1. amorphous SiO2 with 4.1 OH per nm², H2 adsorbed on a full inhibitor layer of bis(dimethylamino)dimethylsilane (bound by SiMe2(NMe2)2 + H* → SiC4H12N* + C2H7N; 2.1 per nm²), 1.45 nm² cell: rev-vdW-DF2//r²SCAN+rVV10 (remark: r2SCAN+rVV10 missed its lab check on layers' densities and losses; one patch of a glass that a learned potential made; the slab has a lower form) molecular adsorption energy (negative if bound) -0.07 eV